Simulation summary

crystal, space group, functional, result
CuZnPdO4, Imma, DFT-r2SCAN, calculated minimum direct band gap 0.52 eV
RbInThBr6, P-31c, DFT-HSE06, calculated minimum direct band gap 4.41 eV; calculated band gap with SOC 4.30 eV; calculated minimum direct band gap with spin-orbit coupling 4.33 eV
Ra2ZrSnO6, Fm-3m, DFT-HSE06, calculated minimum direct band gap 5.52 eV; calculated band gap with SOC 5.49 eV; calculated minimum direct band gap with spin-orbit coupling 5.52 eV
Pd3CeCs2F12, R-3m, DFT-HSE06, calculated minimum direct band gap 3.19 eV; calculated band gap with SOC 3.04 eV
Np2CoNaS4, Cmcm, DFT-HSE06, calculated minimum direct band gap 0.88 eV
Ga2CuSeS3, P1, DFT-HSE06, calculated minimum direct band gap 0.73 eV
C6H4N6, P21/c, r²SCAN+rVV10, calculated minimum direct band gap 3.08 eV
CaSrBa2Te4, P2/m, DFT-HSE06, calculated minimum direct band gap 2.24 eV; calculated band gap with SOC 1.94 eV; calculated minimum direct band gap with spin-orbit coupling 1.96 eV
YbN3O9, P2_1/c, DFT-HSE06, calculated minimum direct band gap 4.12 eV
YAgSn2Se4, P2/m, DFT-HSE06, calculated minimum direct band gap 1.03 eV; calculated band gap with SOC 0.89 eV; calculated minimum direct band gap with spin-orbit coupling 0.98 eV
TiBeNaTe3, P2_1/m, DFT-HSE06, calculated minimum direct band gap 0.59 eV
Ca2FeWO6, P-1, DFT-HSE06, calculated minimum direct band gap 2.06 eV; calculated band gap with SOC 1.94 eV
BaLaAuTe3, Pnma, r²SCAN+rVV10, calculated minimum direct band gap 1.11 eV; calculated band gap with SOC 0.95 eV
BiMgRuO6, P-31c, DFT-HSE06, calculated minimum direct band gap 1.82 eV
IrSc3Na3O8, R-3m, DFT-HSE06, calculated minimum direct band gap 1.63 eV
SnFeCo2O6, R3, DFT-HSE06, calculated minimum direct band gap 3.32 eV; calculated band gap with SOC 3.00 eV
NaSr2PuO6, P21/c, DFT-HSE06, calculated minimum direct band gap 3.53 eV
Ac2ReO5, I4/m, DFT-r2SCAN, calculated minimum direct band gap 1.35 eV; calculated band gap with SOC 1.20 eV
Ba2NiO6H6, P2_1/c, DFT-HSE06, calculated minimum direct band gap 5.25 eV
Fe3P6O20, C222_1, r²SCAN+U, calculated minimum direct band gap 0.30 eV
RhBa5Br5, C2/m, DFT-HSE06, calculated minimum direct band gap 0.45 eV
MnSr2BaS4, Cmcm, DFT-HSE06, calculated minimum direct band gap 2.97 eV
RbKSnS3, P-1, DFT-HSE06, calculated minimum direct band gap 3.41 eV; calculated band gap with SOC 3.40 eV; calculated minimum direct band gap with spin-orbit coupling 3.40 eV
CaZrF6, Cmme, DFT-HSE06, calculated minimum direct band gap 8.64 eV; calculated band gap with SOC 8.63 eV